* vacuum-separated ZrO2 (011) slab containing 8 cation layers and constructed from the monoclinic structure (space group P21/c), 2-by-1 cell, both faces clean: r2SCAN+rVV10 (remark: not checked against measurements; the k-mesh can miss a band edge) E_vac − E_VBM averaged over both surfaces 6.31 eV, E_vac − E_CBM averaged over both faces 2.11 eV, calculated energy gap (counting any surface states) 4.2 eV